Q: What does r²SCAN give for AlB<sub>3</sub>Fe<sub>3</sub>Ga [Pmma, No. 51]?
A: The largest atomic moment is 1.61 μB, the magnetisation is 0.00 T, the size of the spin polarisation at Fermi level is 0.0 % and the lead of parallel spins over the best other order is -8 meV per magnetic atom.

Task: estimate the r²SCAN result for SiVZr [P4/nmm, No. 129] (remark: the magnetic order is undecided).
Answer: largest atomic moment 0.32 μB, magnetisation 0.00 T, size of the spin polarisation at Fermi level 0.0 % and lead of parallel spins over the best other order 0.0 meV per magnetic atom

Q: What does r²SCAN give for L21 MnNi<sub>2</sub>Sn?
A: The largest atomic moment is 3.84 μB, the magnetisation is 0.95 T, the size of the spin polarisation at Fermi level is 22 % and the lead of parallel spins over the best other order is 83 meV per magnetic atom.
Experiment gives MnNi2Sn (Fm-3m) a saturation magnetisation of 0.754 T (full Heusler, approximate value).

Task: estimate the r²SCAN result for AcCoSb<sub>2</sub> [P4/nmm, No. 129] (remark: the magnetic order is undecided).
Answer: largest atomic moment 1.35 μB, magnetisation 0.00 T, size of the spin polarisation at Fermi level 0.0 % and lead of parallel spins over the best other order -1 meV per magnetic atom

Q: What does PBE give for CaF2-type FeSi<sub>2</sub>?
A: The largest atomic moment is 0.18 μB, the magnetisation is 0.06 T, the size of the spin polarisation at Fermi level is 0.0 % and the lead of parallel spins over the best other order is 2 meV per magnetic atom.

Q: What does r²SCAN give for BiMn2O6 [P-31m]?
A: The largest atomic moment is 2.38 μB, the magnetisation is 0.61 T, the size of the spin polarisation at Fermi level is 26 % and the lead of parallel spins over the best other order is 36 meV per magnetic atom.

Q: What does PBE give for ThNi5 [P6/mmm]?
A: The largest atomic moment is 0.28 μB, the magnetisation is 0.15 T, the size of the spin polarisation at Fermi level is 40 % and the lead of parallel spins over the best other order is 5 meV per magnetic atom.

Task: estimate the r²SCAN result for AlNi<sub>5</sub> [P2/m, No. 10] (remark: the magnetic order is undecided).
Answer: largest atomic moment 0.83 μB, magnetisation 0.00 T, size of the spin polarisation at Fermi level 0.0 % and lead of parallel spins over the best other order -1 meV per magnetic atom